Calculated properties

r2SCAN+rVV10 run on clean c-TaN(100) with a distorted structure, surface N atom (bonded to 5 Ta, and to Si of the adsorbate; 0.4 Å below the adsorbate-free surface's top heavy atom) beside reacted SiH4 (split into SiH2 (on N and Ta) and 2 × H (on Ta)), coverage 0.65 per nm² (remark: the thin slab distorts; the surface is metastable, as it has a lower form; other products may be lower) finished: shortest bond length N-Ta = 2.28 Å, longest bond length N-Ta = 2.31 Å, bond length N-Si (to the adsorbate) = 1.86 Å